DFT results

Compound	Space group	System	Method	Result
HfN$_5$Ti$_5$	C2/m	Zr$_\text{Hf}$ defect, substituted fraction x = 1/4	r²SCAN+SOC	density of states within about 0.4 eV of the Fermi level 0.465 states/eV per atom
Co$_6$PtRh	P4/mmm	-	BEEF-vdW	density of states within about 0.4 eV of the Fermi level 1.202 states/eV per atom; spin polarisation near the Fermi level -54.76 %; largest spin moment on one atom 1.751 μB